First-principles data

## α-cristobalite SiO2(101) surface with 4.9 single silanol groups per nm², band of the O-H stretch of OH bonded to Si (one mode per cell) at the reacting site before the step O-MoOCl3* + H2O → O-MoOCl2(OH)* + HCl (earlier: MoOCl4 binds at O-H and loses Cl as HCl), A_cell = 1.6 nm²
rev-vdW-DF2 results
mean length of the stretching bonds: 0.973 Å